First-principles data

With rev-vdW-DF2, we obtain for the reaction Ru(dmbd)(CO)3* + O* → Ru(CH3C(CH)C(CH2)CH3)(CO)3* + OH* on Ru(0001) precovered with 7.5 O per nm² (1.59 nm² cell, dmbd: 2,3-dimethylbutadiene) (remark: this method missed its lab check on clean surfaces' barriers; the clean surface's cell may differ in width) a transition-state destabilisation relative to the clean surface, both energies referenced to the gas (positive = less stable) of 1.51 eV.